formula	symmetry	system	functional	remark	result
Ta6InSn	Pm-3	neutral In vacancy, 32-atom cell, from the pure elements	GGA-PBE	-	defect formation energy 3.31 eV
cubic zinc rhodate	Fd-3m	-	GGA-PBEsol	doubtful	ε∞ (isotropic average) 9.007; n_avg (long-wavelength limit, mean over directions) 3.001
CsKCl2	P21/m	-	LAK	-	calculated largest gap near EF 5.075 eV; calculated HOMO-LUMO energy gap ΔEHL 5.075 eV
monoclinic ZrTiGe2Si2	C2	(100) surface plane, thickness t = 4.4 Å	LDA	-	average DOS within approximately ±0.2 eV of the Fermi level 0.462 states/eV per atom
tetragonal TiMoN	I41md	-	GGA-PBE	doubtful: it includes the strain energy of another functional's geometry	formation energy -0.82 eV atom⁻¹
monoclinic Sc3InGa2N6	C2/m	-	HSEsol	-	calculated band gap Eg 1.02 eV
trigonal In2GaSb3	P3m1	neutral Sb-site vacancy (next to 3 Ga and 1 In), 24-site supercell, all Δμ = 0 relative to the elemental phases	r²SCAN	-	defect formation energy 2.74 eV
rhombohedral InAlZnO4	R3m	Sn-on-Al substitution, site fraction 1/4	GGA-PBE	-	a-axis lattice constant 3.354 angstrom; unit-cell parameter c 26.25 angstrom; mean dopant-site bond length (CN = 5) 2.080 angstrom; relative change in volume per atom 4.847 %
cubic ordered CdSe0.25S0.75	P-43m	-	LDA	-	excess enthalpy over a mechanical mixture of F-43m CdS and F-43m CdSe 3.886 meV/atom
Co2HfSi2	I4/mmm	-	GGA-PBEsol	-	average DOS within approximately ±0.2 eV of the Fermi level 0.508 states/eV per atom
trigonal Mg3STe2	P3m1	(11-20) surface plane, thickness t = 4.4 Å	GGA-PBEsol	-	CBM depth below vacuum 3.14 eV
InAlAsSb	P3m1	(11-20) surface, 4.3 Å film	GGA-PBE	doubtful: it includes the strain energy of another functional's geometry	surface energy σ 0.33 J m⁻²